{"compound": "rubidium copper fluoride (Rb3Cu2F6)", "space_group": "I4/mmm", "method": "r2SCAN+U", "absorptive part of the interband relative permittivity at 3 eV": 0.25, "absorptive part of the interband relative permittivity at 5 eV": 0.23}
{"compound": "CH3CsN2O", "space_group": "P212121", "method": "HSE06", "computed smallest valence-to-conduction band separation at the same k-point [eV]": 5.82, "computed band gap in the presence of spin-orbit coupling [eV]": 5.82}